Calculations on the recoil ejection of SiF from the surface of (111) face of silicon with F at a coverage of 7.8 nm⁻² substituting for H in an original termination of one H per outermost atom (recoil: 7.607 eV to whole SiF, direction: outward normal, Si-Si bonds to surface: 3, depth of group's Si below highest atom: 1.61 Å, cell: 1.15 nm², temperature: 0 K, one trajectory) with r2SCAN molecular dynamics yield a ΔE_pot at 9.45 fs of 0.90 eV, a ΔE_pot at 20.08 fs of 2.81 eV, a ΔE_pot at 33.8 fs of 4.58 eV, a ΔE_pot at 50.38 fs of 5.16 eV, a ΔE_pot at 68.99 fs of 5.57 eV and a ΔE_pot at 91.88 fs of 6.38 eV.
Calculations on one impact of a neutral 15 eV He atom on pristine tungsten (100) surface (0° off-normal, 0 K slab, initial line of flight 0.81 Å from W in the top layer and 1.67 Å from W at z = 1.5 Å, depth z positive into the slab from the outermost host atom) with r2SCAN molecular dynamics (remark: one trajectory, not a mean) yield a ΔE_pot at 0.5 fs of 0.02 eV, a ΔE_pot at 2.9 fs of 0.08 eV, a ΔE_pot at 5.3 fs of 0.23 eV, a ΔE_pot at 7.8 fs of 1.15 eV, a ΔE_pot at 10.6 fs of 8.79 eV and a ΔE_pot at 11.1 fs of 9.34 eV.